First-principles data

PW91 gives Ge3N8PbSi2 [Pm] (-2.4% uniaxial strain along [010]) an electron effective mass of 0.35 electron masses.